Calculated properties

Formula & Symmetry & Functional & Remark & Energy of mixing from NiCu2Sn4 and NiCu2Sb4 in the R-3m structure [meV/atom] \\
\hline
Ni2Cu4Sn7Sb & Pm & PET-OMat-S (machine-learned potential) & doubtful: the cell and its end members may not have kept one structure & 0.871 \\